First-principles data

| compound | space group | theory | volume per atom [Å³/atom] |
|---|---|---|---|
| CdGa2Te2Se2 | C2, No. 5 | r²SCAN | 29.5 |
| LiCr(BF4)F2 | P-1, No. 2 | r²SCAN+U | 13.8 |
| Th(SeO3)2 | C2/c, No. 15 | r²SCAN | 16.2 |
| Ni2In5Sn | Amm2, No. 38 | r²SCAN | 21.2 |